| formula | symmetry | case | theory | DOS near EF (about ±0.2 eV) [states/eV per atom] |
|---|---|---|---|---|
| WTaS₃Se | Pm | nanosheet, 3 ML | rVV10 | 0.419 |